First-principles data

compound; space group; functional; remark; volume [Å³ per atom]
NiPO3; R3m; CHGNet 0.3.0 (machine-learned potential); doubtful: it relaxed to a cell whose proportions differ from the given one's by over 8%; 15.8